Compound; Symmetry; Method; Bulk resistivity times mean free path along the axis where the product is largest [×10⁻¹⁶ Ω m²]
Ag3AuZn2; C2/m; r2SCAN meta-GGA; 13.5